* CH3CHOH adsorbed on Mo(110) precovered with 1.1 PhMe per nm², 1.75 nm² cell: rev-vdW-DF2 shortest interfacial C–Mo bond, adsorbate C to surface Mo 2.26 Å, shortest interfacial H–Mo bond, adsorbate H to surface Mo 2.09 Å, shortest interfacial O–Mo bond, adsorbate O to surface Mo 2.28 Å, r_max(C–H), adsorbate-internal bonds 1.14 Å, r(C–C) within the adsorbate 1.53 Å, adsorbate C–O bond length 1.51 Å